First-principles data

crystal, symmetry, method, result
Zr6IrZn, R-3, r2SCAN, quadrupole coupling size (Zn) 0.487 MHz; highest NQR line (Zn) 0.146 MHz
VRu3Si2, P4/mmm, r2SCAN, permittivity at 633 nm (ε1) 15; permittivity at 633 nm (ε2) 21
ordered HfVGe0.5Si0.5, P4mm, r2SCAN, mean interband ε2 from 800 to 2500 nm 33
Ti5Bi4, I4/m, r2SCAN, nearest neighbours (Ti–Bi) 2.88 Å; nearest neighbours (Ti–Ti) 2.99 Å